First-principles data

Q: What does HSE06-D3(BJ)//r²SCAN+rVV10 give for the etch step (*O)2Si(OH)2 + H2O(g) + NH3(g) → (*O)Si(OH)3 + *OH + NH3(g) (H2O breaking the Si-O back bond, with NH3 as the proton's relay) on α-quartz SiO$_{2}$(0001) with a geminal silanol density of 9.7 nm⁻² (1.44 nm² supercell) (remark: not checked against measurements; a better way to the gas may need less)?
A: The desorption energy of the gas-phase product is 0.37 eV.

Task: estimate the RPBE//r²SCAN+rVV10 result for the etch step (*Si)SiCl3 + HCl(g) → *SiH + SiCl4(g) (HCl breaking the last Si-Si back bond; once the site has reacted with 2 HCl) on Si(111) capped by a monolayer of H, one on each topmost Si (surface unit cell of 1.15 nm²) (remark: not checked against measurements; a better way to the gas may need less; other bonds change too; the product probably lies well above its usual form).
Answer: desorption energy (E$_{des}$) of the gas-phase product -0.20 eV